Simulation summary

MnRuAs in No. 189 by PBE+rVV10L (remark: doubtful: it includes the strain energy of another functional's geometry) => enthalpy of formation -0.18 eV per atom
Ge<sub>3</sub>Si<sub>3</sub>N<sub>8</sub> in No. 174, C<sub>N</sub> (next to 3 Si), dopant: C, 12.5% by HSE06 (remark: doubtful) => calculated largest energy gap near the Fermi level 1.229 eV, M<sub>tot</sub> per cell 0.200 Bohr magnetons, largest atomic spin magnetic moment 0.091 Bohr magnetons
RuIrZnSn in No. 99 by PBE (remark: doubtful: it includes the strain energy of another functional's geometry) => enthalpy of formation 0.00 eV per atom
LaSO in Cmce, (110) surface, 8.0 Å film by HSE06@PBE => ionisation energy 4.38 eV
Sr2TiSnO6 in I4/m, (100) surface, 5.7 Å film by MACE-MPA-0 (machine-learned potential) => surface energy γ 0.88 J m⁻²
Nb<sub>2</sub>W<sub>2</sub>S<sub>5</sub>Se<sub>3</sub> in No. 156, neutral S<sub>Se</sub> (site 2 of 3), 48-atom supercell, referenced to the pure elements by PBE+D3(BJ) => formation energy -0.59 eV
PtFe<sub>3</sub>, (111)-oriented film, around 8 angstroms thick, outermost platinum swapped out for palladium by PBEsol => DOS within ~0.2 eV of E<sub>F</sub> 1.172 states/eV per atom, largest atomic spin magnetic moment 2.803 Bohr magnetons
alpha-cristobalite SiO<sub>2</sub>(100), slab thickness = 10.0 Å by PBEsol => surface energy γ 2.03 J m⁻²; vs measured: SiO2 (phase not stated): mean surface energy = 0.307 J/m² (silica)
SnZnMgGeO6 in R3, point defect Al_{Zn}, 1 in 4 by PBEsol => substitutional energy -1.89 eV
B1 MgO by PBE0@PBE => calculated min. direct gap 6.915 eV; vs measured: band gap = 7.8 eV (rock-salt, approximate)
GaAl4As5 in R3m, (11-20) surface, 6.1 Å film by PBE => ionisation energy 5.29 eV
B1 ScN(110), slab thickness = 7.9 Å by revPBE (remark: doubtful: it includes the strain energy of another functional's geometry) => surface energy γ 2.77 J m⁻²